crystal & symmetry & system & experimental value & theory & result \\
\hline
TaW4Mo3 & Cmmm & - & - & SCAN & density of states within about 0.2 eV of the Fermi level 0.421 states/eV per atom \\
ordered Sn$_{0.5}$Si$_{0.5}$O$_2$ & P2 & - & - & LAK & electron effective mass 0.47 electron masses \\
cubic InAs & F$\bar{4}$3m & (001) plane strained biaxially by -1% & unstrained InAs (zincblende, F-43m): band gap = 0.36 eV (300 K, direct) & PBEsol0 & theoretical smallest direct gap 0.345 eV \\
Mg4HfTiO8 & P2221 & +2.4% biaxial strain in the (001) plane, other dimensions held & - & r²SCAN & mean distance to the nearest neighbour 2.003 Å; shortest distance from Hf to its first shell of neighbours 2.043 Å; longest distance from Hf to its first shell of neighbours 2.146 Å \\